Computed values

We ran r2SCAN on Pa3HfCu2Au6 (P6/mmm, no. 191) and found that its calculated VBM–CBM gap is 0.00 eV. When Zr2CuN (P63/mmc, no. 194) is calculated with r2SCAN, the theoretical density is 6.97 g/cm3, the energy above the convex hull of competing phases is 202 meV/atom, the atomisation energy per atom is 5.92 eV per atom and the N(E_F) is 0.67 per eV per atom. When a neutral Mn vacancy in MnV2Se3 (P63/mmc) is calculated with r2SCAN, the net magnetic moment of the vacancy supercell relative to the pristine supercell is 4.43 Bohr magnetons. When RhBi2 (P31m, no. 157) is calculated with PBEsol, the G is 23 GPa and the Young's modulus E is 61 GPa. When Ba11Ga9C60 (Amm2, no. 38) is calculated with r2SCAN+rVV10, the theoretical density is 3.87 g/cm3, the energy above the convex hull of competing phases is 64 meV/atom, the atomisation energy per atom is 6.57 eV per atom and the N(E_F) is 0.27 per eV per atom. When GaNb3O6 (P6322) is calculated with r2SCAN, the ΔE_f is -2.40 eV per atom. We ran PBEsol on the (10-10) surface of Mg2Sn5Te8 (P-3m1) and found that its work function φ is 4.82 eV. We ran r2SCAN+rVV10 on CaInAl3Si5O16 (P-1, no. 2) and found that its theoretical density is 2.94 g/cm3 and its atomisation energy per atom is 6.35 eV per atom. We ran HSE06 on ScAl7N8 (Cm, no. 8) and found that its smallest HSE06 direct gap between the first and second conduction bands near the band edge (up to 5 eV) is 0.51 eV. We ran r2SCAN+rVV10 on SnIrTe (P21/c, no. 14) and found that its bulk modulus K is 120 GPa. We ran r2SCAN on LaNiGa3 (Cmmm, no. 65) and found that its average volume per atom is 19.8 Å³/atom. We ran r2SCAN+rVV10 on W3SbSe5 (Cm, no. 8) and found that its net spin moment is 0.00 Bohr magnetons per atom.